First-principles data

dissociation of gaseous GeCl3(OH)⁺ into GeCl2(OH) and Cl⁺
functional: ωB97M-V//ωB97X-D3(BJ)
remark: not checked against measurements
dissociation energy at 0 K: 5.63 eV

gas-phase elimination of atomic iodine from CFI2⁺ yielding CFI⁺
functional: ωB97M-V//ωB97X-D3(BJ)
remark: not checked against measurements
dissociation energy at 0 K: 3.01 eV

fragmentation of gaseous NiO⁺ to Ni⁺ and neutral O
functional: ωB97M-V//ωB97X-D3(BJ)
remark: not checked against measurements; unsure, as CCSD(T) disagrees; the double hybrid and the other functionals disagree
dissociation energy at 0 K: 2.07 eV

the gas-phase dissociation SiH2(py)⁺ → SiH2⁺ + pyridine, py: pyridine
functional: ωB97M-V//ωB97X-D3(BJ)
remark: not checked against measurements
dissociation energy at 0 K: 3.83 eV

the gas-phase dissociation AsH2Br⁺ → AsH2 + Br⁺
functional: ωB97M-V//ωB97X-D3(BJ)
remark: not checked against measurements
dissociation energy at 0 K: 4.59 eV

gas-phase dissociation Si(OH)3(OMe)⁺ → Si(OH)2(OMe)⁺ + OH
functional: ωB97M-V//ωB97X-D3(BJ)
remark: not checked against measurements
dissociation energy at 0 K: 2.36 eV

the gas-phase dissociation SnCl3I⁺ → SnCl2I + Cl⁺
functional: ωB97M-V//ωB97X-D3(BJ)
remark: not checked against measurements
dissociation energy at 0 K: 6.64 eV

the gas-phase dissociation SbHF2⁻ → SbHF⁻ + F
functional: ωB97M-V//ωB97X-D3(BJ)
remark: not checked against measurements
dissociation energy at 0 K: 4.33 eV

CH2CN⁻(g) → CHCN(g) + H⁻(g), parent molecule: cyanomethyl radical
functional: ωB97M-V//ωB97X-D3(BJ)
remark: not checked against measurements
dissociation energy at 0 K: 5.18 eV

gas-phase dissociation InCl2(OSiMe3)⁻ → InCl(OSiMe3)⁻ + Cl
functional: ωB97M-V//ωB97X-D3(BJ)
remark: not checked against measurements
dissociation energy at 0 K: 2.81 eV

gas-phase elimination of atomic oxygen from HfO(OH)⁺ yielding Hf(OH)⁺
functional: ωB97M-V//ωB97X-D3(BJ)
remark: not checked against measurements; spin-contaminated
dissociation energy at 0 K: 6.36 eV

gas-phase dissociation Mo(CO)4(SMe2)⁺ → Mo(CO)4 + Me2S⁺
functional: ωB97M-V//ωB97X-D3(BJ)
remark: not checked against measurements; far from the other functionals
dissociation energy at 0 K: 2.93 eV